Simulation summary

- intermetallic RuCoNi2 in No. 187: WC (remark: doubtful: it includes the strain energy of another functional's geometry) formation energy 0.13 eV/atom
- Ga2Al3BSb4As2 in Cm: r²SCAN formation energy -0.14 eV/atom
- Au4GeMg2S6Se2Si in No. 8: SG4 (remark: doubtful: it relaxed to a cell whose proportions differ from the given one's by over 8%) formation energy -0.38 eV/atom
- intermetallic V3Au2 in No. 139: r2SCAN+SOC formation energy -0.12 eV/atom
- Ge3La2Pt2Si in No. 38: PBEsol formation energy -0.98 eV/atom
- SScSe in No. 12: LDA (remark: doubtful: it includes the strain energy of another functional's geometry) formation energy -1.64 eV/atom
- Cs2CuBrCl6 in I4/mmm: PET-OMAD-S (machine-learned potential) formation energy -1.10 eV/atom
- AlInPSb in No. 156: MS-B86bl (remark: doubtful: it includes the strain energy of another functional's geometry) formation energy -0.17 eV/atom